Computed values

r2SCAN run on am-InGaZnO4, 12 O atoms (those within 4 Å of the defect) at interstitial H (charge -1; as H on metal; nearest metals In at 1.9 Å, In at 1.9 Å, Ga at 2.8 Å, Ga at 2.8 Å and Zn at 3.2 Å) (remark: not checked against measurements; a learned potential made the glass; usually not the lowest form at this charge; includes a lasting rearrangement of the glass; without the cell's charged background, about 0.2 eV higher per unit of positive charge) finished: site-averaged initial-state O 1s CLBE shift relative to the same sites without the defect = -0.16 eV